Simulation summary

[ωB97M-V//PBE0-D3(BJ)] gaseous In(OtBu): ground-state spin multiplicity = 1
[ωB97M-V//ωB97X-D3(BJ)] gaseous WF5: ground-state spin multiplicity = 2
[ωB97M-V//ωB97X-D3(BJ)] gaseous VS, name: vanadium monosulfide: ground-state spin multiplicity = 4
[ωB97M-V//ωB97X-D3(BJ)] gaseous MnOF⁺, cation of: fluorooxomanganese (remark: spin-contaminated): ground-state spin multiplicity = 4
[ωB97M-V//PBE0-D3(BJ)] gaseous Cu(triaz), triaz: 1,3-diisopropyltriazenido: ground-state spin multiplicity = 1
[ωB97M-V//ωB97X-D3(BJ)] gaseous MgI⁺, cation of: magnesium monoiodide: ground-state spin multiplicity = 1
[ωB97M-V//ωB97X-D3(BJ)] gaseous RhMe(CO)2⁺, cation of: dicarbonyl(methyl)rhodium: ground-state spin multiplicity = 2
[ωB97M-V//ωB97X-D3(BJ)] gaseous ReH4⁻, anion of: rhenium tetrahydride: ground-state spin multiplicity = 5
[ωB97M-V//ωB97X-D3(BJ)] gaseous FeF2(CO)3, name: tricarbonyldifluoroiron: ground-state spin multiplicity = 5
[ωB97M-V//ωB97X-D3(BJ)] gaseous Ir(allyl)(CO)⁺, cation of: (allyl)(carbonyl)iridium: ground-state spin multiplicity = 2
[ωB97M-V//ωB97X-D3(BJ)] gaseous La(CF3)2⁻, rearranged, anion of: bis(trifluoromethyl)lanthanum: ground-state spin multiplicity = 3
[ωB97M-V//ωB97X-D3(BJ)] gaseous Ru(dmpd)2⁻, rearranged, anion of: bis(2,4-dimethylpentadienyl)ruthenium (remark: the ion is at best metastable): ground-state spin multiplicity = 2